With r2SCAN+U, we obtain for Cr2ZrSbO8 in Cmmm a hyperbolic window width of 0.00 eV and a mean ε2 over 800–2500 nm (interband only, no Drude term) of 2.2.
Calculations on YRh8P2 in C2/m with r2SCAN yield a hyperbolic window width of 0.00 eV and a mean ε2 over 800–2500 nm (interband only, no Drude term) of 69.
Calculations on PrCuGa3 in I4mm with r2SCAN yield a hyperbolic window width of 0.00 eV and a mean ε2 over 800–2500 nm (interband only, no Drude term) of 39.
With r2SCAN, we obtain for Nb2Ni3B2 in Cmmm a hyperbolic window width of 0.00 eV and a mean ε2 over 800–2500 nm (interband only, no Drude term) of 49.